crystal & symmetry & case & method & defect formation energy E^f for a mid-gap Fermi level [eV] \\
\hline
Hg$_{2}$P$_{3}$Cl & C2/c & Br$_{Cl}$ defect, Δμ at the growth limit of lowest defect ΔH$_{f}$ & r²SCAN with HSE06 band edges & 0.02 \\